DFT results

the aqueous cleavage of the Zr-N bond of ZrF3-NHZr(OH)3 (a cluster model of the oxidised surface of a nitride of Zr) by HF, 3 further explicit waters, etchant at 1 mol/L, a path on which the metal first binds the new group by PBE0-D3(BJ)/SMD//B3LYP-D4 (remark: this method missed its lab check; includes the metal's uptake of water; the metal may hold too few waters; forms with a further bridge, which can be much lower, were left out) => ΔG(separated reactants → reactant complex) at 25 °C -133.4 kJ mol⁻¹, relative Gibbs energy of TS1 (Zr-F formation, 25 °C, separated reactants taken as zero) -100.8 kJ mol⁻¹, free energy at 25 °C of the intermediate with the bond unbroken and a new non-aqua ligand on the metal centre, relative to the isolated reactants -180.7 kJ mol⁻¹, Gibbs free energy change ΔG on going from the separated reactants to the second TS (Zr–N scission) at 25 °C -125.3 kJ mol⁻¹, ΔG of the product complex vs. separated reactants (25 °C) -219.9 kJ mol⁻¹
α-quartz germanium dioxide (P3$_{1}$21), fluorine incorporated on the oxygen sublattice, charge 0, spin 1/2, about C1 symmetry by r2SCAN on HSE06 geometries (remark: this charge is never the stable one) => net spin magnetization summed over all F sites 0.10 electrons, net spin magnetization summed over all Ge sites 0.50 electrons, net spin magnetization summed over all O sites 0.40 electrons
Si$_{2}$H$_{6}$_ad → SiH$_{3}$SiH$_{2}$_ad + H_ad on RhSi(011) (MnP-type, Si-terminated, axes b < a < c) by harmonic transition-state theory on optB88-vdW//rev-vdW-DF2 (remark: the same calculation in rev-vdW-DF2 missed its lab check on barriers; an adsorbate has partly split; no saddle, as the path falls straight to the products) => 300 °C reverse rate constant per site at unit coverages, log10(k/s⁻¹) 3.6
oxygen interstitial (O_i) in a-In-Ga-Zn-O with In:Ga:Zn = 2:1:3, at a site where it rests at charge 0 as a peroxide ion, with O bonded to In at 2.15 Å, In at 2.27 Å, and O bonded to Zn at 1.93 Å, Zn at 2.07 Å by DD-PBE0 (remark: a learned potential made the glass; not checked against measurements, and a related check on crystals missed; one site in one model) => transition level (−2/0) below E$_{c}$ 0.87 eV, transition level (−2/0) above E$_{v}$ 1.94 eV
H-covered Si(001)-2×1, reaction H* + H* → H2(g) (recombinative desorption) at the two atoms of one dimer (Si-H and Ge-H), 2.36 nm² cell by rev-vdW-DF2//r2SCAN+rVV10 (remark: not checked against measurements; other bonds change too; the surface rearranged as it relaxed) => energy of reaction to the separated products 1.52 eV, reaction energy with products still adsorbed 1.46 eV, product desorption energy 0.06 eV
hydroxylated ($\bar{1}$11) face of monoclinic-phase HfO$_{2}$ with singly coordinated OH at 2.3 nm⁻² and bridging OH at 2.3 nm⁻², band of the rock of CH3 bonded to Si (mixed with the antisymmetric Si-C stretch of CH3 bonded to Si; the 3rd highest in wavenumber of 3 such; 3 modes per cell) at the reacting site after the step O-H* + SiMe3(NMe2) → O-SiMe3* + HNMe2, 1.3 nm² cell by PBEsol (remark: not checked against measurements; the product may have lower forms) => infrared intensity per cell for polarization perpendicular to the surface 0.5 km/mol
CF$_{2}$ on the GaN(0001) surface with 3/4 ML OH and 1/4 ML H$_{2}$O on the top Ga atoms, coverage 0.95 per nm², reacted: CHF2 (with H from the surface, on O) by ωB97M-V//r2SCAN+rVV10 (remark: not checked against measurements; the slab has an unscreened polarization field; the surface is metastable, as it has a lower form; other products may be lower) => energy change on reactive adsorption of the gas-phase molecule (negative if exothermic) -2.82 eV
theta-alumina, vacancy–hydrogen defect pair (V$_\text{Al}$–H$_\text{i}$), in its lowest form at each charge by DD-r2SCAN (remark: the supercell may bias an open shell's anisotropy; not checked against measurements) => rate of change of formation energy with (001) in-plane biaxial tensile strain at charge 0 99 meV/%, slope of defect formation energy vs. axial tensile strain, uniaxial stress in the [100] direction, q = 0 -27 meV/%
H⁺ release from [Cr(C$_{6}$H$_{5}$N$_{3}$)(H$_{2}$O)$_{5}$]³⁺ to form [Cr(C$_{6}$H$_{5}$N$_{3}$)(OH)(H$_{2}$O)$_{4}$]²⁺ in aqueous solution, ligand, in any protonation state: benzotriazole by PBE0-D3(BJ)/SMD//B3LYP-D4 with no outer waters and a literature proton hydration energy (remark: the same calculation in ωB97M-V/SMD missed its lab check; the method's mean absolute error on like measurements is 4.1 log units) => pK_a at 25 °C -2.6
M-phase (P21/c) ZrO$_{2}$ (100) film with 6 layers of metal ions and vacuum on both sides, with 1 × (O replaced by 2 F) on each face per 28 Å² cell by LDA on r2SCAN+rVV10 geometries (remark: not checked against measurements) => specific surface energy (mean of both faces, relative to the crystal and free HF and H2O at 0 K) 0.4 J/m^2, energy with respect to the bulk monoclinic (P21/c) phase and isolated HF and H$_{2}$O molecules at 0 K 120.5 meV per cation, substitution energy per O replaced with 2 F, relative to the clean slab, with HF as reactant and H$_{2}$O as by-product (negative if exothermic) -2.419 eV, magnitude of the vacuum-level offset between the two faces 0.01 eV
monolayer of SnSe isostructural with SnS, at -2% strain along the armchair axis with the other axis held, relaxed from a polar start by r2SCAN+rVV10 (remark: not checked against measurements) => valence band maximum relative to the vacuum above (at 0.78 of the way from Γ to X) -4.549 eV, conduction-band minimum (CBM) located 0.80 of the way from Γ to Y, measured from the upper-surface vacuum level -3.221 eV
the gas-phase dissociative electron attachment e⁻ + IrCp(SMe2) → Ir(SMe2)⁻ + Cp by PBE0-D3(BJ)//ωB97X-D3(BJ) (remark: not checked against measurements; a ground state's spin is unsure) => thermochemical onset at 0 K 3.05 eV